DFT results

compound & case & method & remark & result \\
\hline
amorphous 1:1:2 indium-gallium-zinc oxide & O atom (neighbours Ga at 1.86 Å (which has 4 O), Zn at 1.99 Å (4 O), In at 2.17 Å (4 O), Zn at 2.21 Å (5 O); 3.74 Å from the defect) at an O vacancy (charge 0; the missing O was bonded to 2 In and 2 Zn; nearest metals Zn at 1.7 Å, In at 1.8 Å, In at 2.5 Å, Zn at 2.6 Å and Zn at 3.5 Å), smeared by 1 eV, energy axis anchored to the peak position measured for ZnO & r2SCAN with half a core hole & such values missed their lab check; a learned potential made the glass & oxygen K-edge photoabsorption onset (defined by σ reaching 0.25 Mb) 532.08 eV; centroid energy of the O K-edge absorption spectrum between 528 and 548 eV 538.83 eV; energy of the absorption maximum in the single-peaked O K-edge spectrum 536.7 eV \\
amorphous 1:2:1 indium-gallium-zinc oxide & O atom (neighbours Ga at 1.84 Å (which has 5 O), Ga at 1.87 Å (5 O), In at 2.08 Å (5 O)), quenched structure 3, no defects, broadening of 1 eV, energy axis shifted so the ZnO peak matches experiment & r2SCAN with a full core hole & such values missed their lab check; a learned potential made the glass & oxygen K-edge photoabsorption onset (defined by σ reaching 0.25 Mb) 532.41 eV; centroid energy of the O K-edge absorption spectrum between 528 and 548 eV 538.95 eV; energy of the 1st of 4 peaks in the oxygen K-edge X-ray absorption spectrum 534.1 eV; E_peak (O K-edge XAS, 2nd of 4 peaks) 538.3 eV; oxygen K-edge NEXAFS peak position (3rd peak out of 4) 540.3 eV; location of the 4th of 4 maxima in the O K-edge absorption cross-section 542.9 eV \\
amorphous InGaZnO4 & O atom (neighbours Ga at 1.82 Å (which has 4 O), Zn at 2.02 Å (5 O), In at 2.10 Å (6 O)), quenched structure 5, no defects, broadening of 1 eV, energy axis shifted so the ZnO peak matches experiment & r2SCAN with half a core hole & such values missed their lab check; a learned potential made the glass & oxygen K-edge photoabsorption onset (defined by σ reaching 0.25 Mb) 531.77 eV; centroid energy of the O K-edge absorption spectrum between 528 and 548 eV 538.82 eV; energy of the 1st of 3 peaks in the oxygen K-edge X-ray absorption spectrum 534.6 eV; E_peak (O K-edge XAS, 2nd of 3 peaks) 539.0 eV; oxygen K-edge NEXAFS peak position (3rd peak out of 3) 542.7 eV \\
amorphous In-Zn oxide (In:Zn = 1:3) & O atom (neighbours Zn at 1.93 Å (which has 4 O), Zn at 1.98 Å (4 O), Zn at 2.05 Å (5 O), In at 2.09 Å (6 O)), defect-free, quenched sample 1, 1 eV broadening, energy scale calibrated to ZnO's measured peak & LAK with a full core hole on r2SCAN geometries & such values missed their lab check; a learned potential made the glass & oxygen K-edge photoabsorption onset (defined by σ reaching 0.25 Mb) 531.83 eV; centroid energy of the O K-edge absorption spectrum between 528 and 548 eV 538.70 eV; energy of the 1st of 3 peaks in the oxygen K-edge X-ray absorption spectrum 533.9 eV; E_peak (O K-edge XAS, 2nd of 3 peaks) 537.0 eV; oxygen K-edge NEXAFS peak position (3rd peak out of 3) 545.5 eV \\
amorphous 1:3:2 indium-gallium-zinc oxide & O atom (neighbours Ga at 1.86 Å (which has 4 O), Ga at 1.94 Å (4 O), Zn at 2.17 Å (5 O), In at 2.20 Å (5 O)), quenched structure 2, no defects, broadening of 1 eV, energy axis shifted so the ZnO peak matches experiment & LAK with a full core hole on r2SCAN geometries & such values missed their lab check; a learned potential made the glass & oxygen K-edge photoabsorption onset (defined by σ reaching 0.25 Mb) 532.84 eV; centroid energy of the O K-edge absorption spectrum between 528 and 548 eV 538.71 eV; energy of the 1st of 2 peaks in the oxygen K-edge X-ray absorption spectrum 534.6 eV; E_peak (O K-edge XAS, 2nd of 2 peaks) 537.6 eV \\
amorphous 3:1:2 indium-gallium-zinc oxide & O atom (neighbours Ga at 1.90 Å (which has 5 O), Zn at 1.91 Å (5 O), In at 2.08 Å (5 O); 2.57 Å from the defect) at an O vacancy (charge +2; the missing O was bonded to 3 In and 1 Zn; nearest metals In at 2.4 Å, In at 2.5 Å, In at 2.6 Å, Zn at 2.8 Å and In at 3.5 Å), smeared by 1 eV, energy axis anchored to the peak position measured for ZnO & r2SCAN with half a core hole & such values missed their lab check; a learned potential made the glass & oxygen K-edge photoabsorption onset (defined by σ reaching 0.25 Mb) 531.46 eV; centroid energy of the O K-edge absorption spectrum between 528 and 548 eV 538.81 eV; energy of the 1st of 4 peaks in the oxygen K-edge X-ray absorption spectrum 534.3 eV; E_peak (O K-edge XAS, 2nd of 4 peaks) 539.1 eV; oxygen K-edge NEXAFS peak position (3rd peak out of 4) 541.6 eV; location of the 4th of 4 maxima in the O K-edge absorption cross-section 543.9 eV \\
amorphous In-Ga oxide (In:Ga = 3:1) & O atom (neighbours In at 2.06 Å (which has 5 O), In at 2.07 Å (6 O), In at 2.10 Å (6 O)), defect-free, quenched sample 4, 1 eV broadening, energy scale calibrated to ZnO's measured peak & r2SCAN with half a core hole & such values missed their lab check; a learned potential made the glass & oxygen K-edge photoabsorption onset (defined by σ reaching 0.25 Mb) 531.17 eV; centroid energy of the O K-edge absorption spectrum between 528 and 548 eV 538.39 eV; energy of the 1st of 2 peaks in the oxygen K-edge X-ray absorption spectrum 533.4 eV; E_peak (O K-edge XAS, 2nd of 2 peaks) 538.5 eV \\
amorphous Ga2O3 & O atom (neighbours Ga at 1.83 Å (which has 4 O), Ga at 1.87 Å (4 O), Ga at 1.92 Å (5 O)), defect-free, quenched sample 2, 1 eV broadening, energy scale calibrated to ZnO's measured peak & r2SCAN with half a core hole & such values missed their lab check; a learned potential made the glass & oxygen K-edge photoabsorption onset (defined by σ reaching 0.25 Mb) 533.06 eV; centroid energy of the O K-edge absorption spectrum between 528 and 548 eV 539.77 eV; energy of the 1st of 3 peaks in the oxygen K-edge X-ray absorption spectrum 535.3 eV; E_peak (O K-edge XAS, 2nd of 3 peaks) 537.4 eV; oxygen K-edge NEXAFS peak position (3rd peak out of 3) 541.3 eV \\
amorphous 4:2:3 indium-gallium-zinc oxide & O atom (neighbours Ga at 1.84 Å (which has 4 O), Zn at 1.99 Å (4 O), In at 2.22 Å (6 O), In at 2.61 Å (5 O)), quenched structure 2, no defects, broadening of 1 eV, energy axis shifted so the ZnO peak matches experiment & LAK with a full core hole on r2SCAN geometries & such values missed their lab check; a learned potential made the glass & oxygen K-edge photoabsorption onset (defined by σ reaching 0.25 Mb) 532.16 eV; centroid energy of the O K-edge absorption spectrum between 528 and 548 eV 538.08 eV; energy of the 1st of 2 peaks in the oxygen K-edge X-ray absorption spectrum 534.3 eV; E_peak (O K-edge XAS, 2nd of 2 peaks) 536.1 eV \\
amorphous 10:1:1 indium-gallium-zinc oxide & O atom (neighbours In at 2.05 Å (which has 4 O), In at 2.05 Å (5 O), In at 2.07 Å (5 O)), quenched structure 3, no defects, broadening of 1 eV, energy axis shifted so the ZnO peak matches experiment & r2SCAN with a full core hole & such values missed their lab check; a learned potential made the glass & oxygen K-edge photoabsorption onset (defined by σ reaching 0.25 Mb) 531.31 eV; centroid energy of the O K-edge absorption spectrum between 528 and 548 eV 538.17 eV; energy of the 1st of 3 peaks in the oxygen K-edge X-ray absorption spectrum 532.5 eV; E_peak (O K-edge XAS, 2nd of 3 peaks) 535.6 eV; oxygen K-edge NEXAFS peak position (3rd peak out of 3) 538.9 eV \\
amorphous 3:1:1 indium-gallium-zinc oxide & O atom (neighbours Ga at 1.88 Å (which has 4 O), In at 2.17 Å (6 O), In at 2.24 Å (6 O), In at 2.38 Å (5 O)), quenched structure 1, no defects, broadening of 1 eV, energy axis shifted so the ZnO peak matches experiment & LAK with a full core hole on r2SCAN geometries & such values missed their lab check; a learned potential made the glass & oxygen K-edge photoabsorption onset (defined by σ reaching 0.25 Mb) 532.19 eV; centroid energy of the O K-edge absorption spectrum between 528 and 548 eV 538.14 eV; energy of the 1st of 3 peaks in the oxygen K-edge X-ray absorption spectrum 533.7 eV; E_peak (O K-edge XAS, 2nd of 3 peaks) 536.5 eV; oxygen K-edge NEXAFS peak position (3rd peak out of 3) 539.8 eV \\
amorphous 2:1:2 indium-gallium-zinc oxide & O atom (neighbours Ga at 1.87 Å (which has 4 O), Ga at 1.88 Å (4 O), Zn at 2.16 Å (5 O); 1.51 Å from the defect) at an O vacancy (charge +2; the missing O was bonded to 2 In, 1 Ga and 1 Zn; nearest metals Zn at 1.9 Å, Ga at 2.0 Å, In at 2.4 Å, In at 2.6 Å and Ga at 3.3 Å), smeared by 1 eV, energy axis anchored to the peak position measured for ZnO & r2SCAN with a full core hole & such values missed their lab check; a learned potential made the glass & oxygen K-edge photoabsorption onset (defined by σ reaching 0.25 Mb) 532.03 eV; centroid energy of the O K-edge absorption spectrum between 528 and 548 eV 538.40 eV; energy of the 1st of 3 peaks in the oxygen K-edge X-ray absorption spectrum 534.6 eV; E_peak (O K-edge XAS, 2nd of 3 peaks) 539.3 eV; oxygen K-edge NEXAFS peak position (3rd peak out of 3) 541.0 eV \\
amorphous In2O3 & O atom (neighbours In at 2.07 Å (which has 5 O), In at 2.11 Å (5 O), In at 2.14 Å (6 O)), defect-free, quenched sample 3, 1 eV broadening, energy scale calibrated to ZnO's measured peak & r2SCAN with a full core hole & such values missed their lab check; a learned potential made the glass & oxygen K-edge photoabsorption onset (defined by σ reaching 0.25 Mb) 531.33 eV; centroid energy of the O K-edge absorption spectrum between 528 and 548 eV 538.38 eV; energy of the 1st of 3 peaks in the oxygen K-edge X-ray absorption spectrum 533.2 eV; E_peak (O K-edge XAS, 2nd of 3 peaks) 535.6 eV; oxygen K-edge NEXAFS peak position (3rd peak out of 3) 540.0 eV \\
amorphous 2:1:1 indium-gallium-zinc oxide & O atom (neighbours Ga at 1.88 Å (which has 5 O), Zn at 1.95 Å (5 O), In at 2.06 Å (5 O)), quenched structure 2, no defects, broadening of 1 eV, energy axis shifted so the ZnO peak matches experiment & r2SCAN with half a core hole & such values missed their lab check; a learned potential made the glass & oxygen K-edge photoabsorption onset (defined by σ reaching 0.25 Mb) 530.98 eV; centroid energy of the O K-edge absorption spectrum between 528 and 548 eV 538.94 eV; energy of the 1st of 2 peaks in the oxygen K-edge X-ray absorption spectrum 534.3 eV; E_peak (O K-edge XAS, 2nd of 2 peaks) 541.3 eV \\
amorphous In-Zn-O with In:Zn = 1:1 & O atom (neighbours In at 2.08 Å (which has 5 O), In at 2.10 Å (5 O), In at 2.21 Å (6 O), In at 2.29 Å (5 O)), quenched structure 3, no defects, broadening of 1 eV, energy axis shifted so the ZnO peak matches experiment & r2SCAN with a full core hole & such values missed their lab check; a learned potential made the glass & oxygen K-edge photoabsorption onset (defined by σ reaching 0.25 Mb) 531.49 eV; centroid energy of the O K-edge absorption spectrum between 528 and 548 eV 538.69 eV; energy of the 1st of 2 peaks in the oxygen K-edge X-ray absorption spectrum 533.0 eV; E_peak (O K-edge XAS, 2nd of 2 peaks) 537.2 eV \\